## monoclinic IrPd$_{3}$Ni$_{4}$Si$_{8}$ in Cm, monoclinic, neutral interstitial C atom, supercell size: 32 atoms
HSE results
density of states within about 0.4 eV of the Fermi level: 0.210 states/eV per atom

## A-site-ordered perovskite LaRu$_{4}$Cu$_{3}$O$_{12}$
TM results
density of states within about 0.4 eV of the Fermi level: 0.769 states/eV per atom